DFT results

compound  space group  case  method  average volume per atom [Å3/atom]
GaAl3BP5  R3m  +1% (0001) biaxial strain  PBEsol  18.9